Simulation summary

According to DFT-LDA, TaW₃S₇Se [Cm] has a density of states N(E) averaged over approximately E_F ± 0.4 eV of 0.268 states/eV per atom.
According to HISS, Sc5CSe4 [I4/m] has a density of states N(E) averaged over approximately E_F ± 0.4 eV of 0.376 states/eV per atom.
At the r2SCAN meta-GGA level, a Bi-for-Te substitution (BiTe) (next to 2 Cu and 2 Zr) in Cu₂ZrTe₃ [C2/m] (1 out of 12) shows a density of states N(E) averaged over approximately E_F ± 0.4 eV of 0.247 states/eV per atom.
According to DFT (PBEsol), a Ge-for-C substitution (GeC) (site 2 of 4) in Ta₄Nb₃C₇ [R3̄m] (14.3% Ge substitution) has a density of states N(E) averaged over approximately E_F ± 0.4 eV of 0.406 states/eV per atom.
At the HSE06 hybrid DFT level, Sc₃Ir₂In₃ [P6̄2m] shows a density of states N(E) averaged over approximately E_F ± 0.4 eV of 0.474 states/eV per atom.
According to DFT (PBEsol), a neutral C vacancy (VC) in Ti₃GaC [Cmmm] (supercell of 30 atoms) has a density of states N(E) averaged over approximately E_F ± 0.4 eV of 0.807 states/eV per atom.
According to r2SCAN+rVV10, TiMoSeTe₃ [C2/m] has a density of states N(E) averaged over approximately E_F ± 0.4 eV of 0.589 states/eV per atom.
At the vdW-DF3-opt2 level, C11b Cr2Al [I4/mmm] shows a density of states N(E) averaged over approximately E_F ± 0.4 eV of 0.785 states/eV per atom.
According to HSE06 hybrid DFT, a neutral As interstitial in Ba2GaAsP [Pmmn] (30-atom cell) has a density of states N(E) averaged over approximately E_F ± 0.4 eV of 0.257 states/eV per atom.
According to HSE06 hybrid DFT, a neutral Zn vacancy (VZn) in Zr₆FeZn [C2/m] (supercell of 32 atoms) has a density of states N(E) averaged over approximately E_F ± 0.4 eV of 0.849 states/eV per atom, a spin polarization around the Fermi energy of -4.23 %, a net spin magnetisation per cell of 3.776 Bohr magnetons and a maximum local spin moment of 2.482 Bohr magnetons.
According to vdW-DF2, a neutral Se interstitial in TaW3SSe7 [Pm] (24-atom cell) (remark: doubtful: the cells may differ in a second way, such as a distortion that only some of them made, so their differences needn't come from the stated change) has a density of states N(E) averaged over approximately E_F ± 0.4 eV of 0.261 states/eV per atom.
According to r2SCAN+SOC, a Na-for-Ca substitution (NaCa) in Ba₂CaBiO₆ [R3̄] (1 out of 4) has a density of states N(E) averaged over approximately E_F ± 0.4 eV of 0.906 states/eV per atom.
At the r2SCAN meta-GGA level, a freestanding sheet of HfVS₂TeSe shows a density of states N(E) averaged over approximately E_F ± 0.4 eV of 0.389 states/eV per atom, a spin polarization around the Fermi energy of 70.74 %, a maximum local spin moment of 1.485 Bohr magnetons and a mixing energy relative to isostructural HfVS₂Te₂ and HfVS₂Se₂ sheets of 0.943 meV/atom.
According to r2SCAN meta-GGA, Ti substituting for Nb in Nb2Mo2C3 [C2/m] (1 in 8) has a density of states N(E) averaged over approximately E_F ± 0.4 eV of 0.398 states/eV per atom.
According to r2SCAN meta-GGA, Lu₃NiGa₂Ge₃ [P6̄2m] has a density of states N(E) averaged over approximately E_F ± 0.4 eV of 0.430 states/eV per atom.
According to HSE12s, Pt₃Si [Pnma] has a density of states N(E) averaged over approximately E_F ± 0.4 eV of 0.219 states/eV per atom.
According to HSEsol+SOC, Sr2Au2Bi [P4/mbm] has a density of states N(E) averaged over approximately E_F ± 0.4 eV of 0.422 states/eV per atom.
At the r2SCAN+SOC level, a Mg-for-Cu substitution (MgCu) in Sr₂CuO₃ [Immm] (1 out of 5) shows a density of states N(E) averaged over approximately E_F ± 0.4 eV of 0.125 states/eV per atom.
According to WC, BaPdP [P-6m2] (remark: doubtful) has a density of states N(E) averaged over approximately E_F ± 0.4 eV of 0.703 states/eV per atom.
According to DFT (PBEsol), HfMn₄As₂ [P4₂/mnm] has a density of states N(E) averaged over approximately E_F ± 0.4 eV of 1.018 states/eV per atom, a spin polarization around the Fermi energy of 6.17 % and a maximum local spin moment of 0.125 Bohr magnetons.
According to DFT (PBEsol), a Fe-for-Mn substitution (FeMn) in Cu3Au-type MnPt₃ (1 out of 8) (remark: doubtful) has a density of states N(E) averaged over approximately E_F ± 0.4 eV of 0.796 states/eV per atom.
At the MS0 level, alpha-Pt₂Si shows a density of states N(E) averaged over approximately E_F ± 0.4 eV of 0.264 states/eV per atom.
According to rVV10, a neutral Te vacancy (VTe) (next to 2 Ti and 1 Zr) in ordered Zr₀.₅Ti₀.₅Te₂ [P2/m] (supercell of 24 atoms) has a density of states N(E) averaged over approximately E_F ± 0.4 eV of 0.533 states/eV per atom.
At the DFT (PBEsol) level, YPt₂Cu [P4/mmm] shows a density of states N(E) averaged over approximately E_F ± 0.4 eV of 0.167 states/eV per atom.
At the r2SCAN meta-GGA level, an As-for-In substitution (AsIn) in InTe-II (3.7% As substitution) (remark: doubtful) shows a density of states N(E) averaged over approximately E_F ± 0.4 eV of 0.455 states/eV per atom.
At the BEEF-vdW level, La6NSe3S2 [C2/m] shows a density of states N(E) averaged over approximately E_F ± 0.4 eV of 0.517 states/eV per atom.
At the r2SCAN meta-GGA level, ScCo₂Zn [Cmcm] (remark: doubtful: it relaxed to a cell whose proportions differ from the given one's by over 8%) shows a density of states N(E) averaged over approximately E_F ± 0.4 eV of 0.665 states/eV per atom, a spin polarization around the Fermi energy of -35.55 %, a G_Hill of 27.10 GPa, a Young's modulus (Voigt–Reuss–Hill average) of 75.01 GPa, a maximum local spin moment of 1.423 Bohr magnetons and a VRH Poisson's ratio of 0.384.
At the DFT (PBEsol) level, an Ag-for-Ta substitution (AgTa) in TaMoN [P4/nmm] (1 out of 8) shows a density of states N(E) averaged over approximately E_F ± 0.4 eV of 0.337 states/eV per atom.
At the SG4 level, a neutral Pt-on-W antisite in WPt6In [P4/mmm] (32-atom cell) shows a density of states N(E) averaged over approximately E_F ± 0.4 eV of 0.623 states/eV per atom.
At the DFT (PBEsol) level, TiNbZn₂ [P4/mmm] shows a density of states N(E) averaged over approximately E_F ± 0.4 eV of 0.722 states/eV per atom.
At the HISS level, SrNiGe₃ [I4mm] shows a density of states N(E) averaged over approximately E_F ± 0.4 eV of 0.264 states/eV per atom.
At the r2SCAN meta-GGA level, a Zn-for-Nb substitution (ZnNb) in cubic perovskite BaNbO₃ [Pm3̄m] (1 out of 8) (remark: doubtful) shows a density of states N(E) averaged over approximately E_F ± 0.4 eV of 0.283 states/eV per atom.